When Y3ThN4 in R-3m is calculated with r2SCAN+rVV10, the magnetization M is 0.00 μ_B/atom.

We ran r2SCAN meta-GGA on Zr3Ni in Cmcm and found that its volume per atom is 20.0 Å^3/atom.

We ran r2SCAN meta-GGA on Ca3LaFe8As8 in C2/m and found that its ΔEf is -0.61 eV/atom.

We ran r2SCAN+U on CaCo3As8O16 in P-4b2 and found that its highest magnetic moment on any atom is 2.61 Bohr magnetons, its μ_0M_s is 0.00 T and its E(lowest non-FM order) − E(FM) is -4 meV per magnetic atom.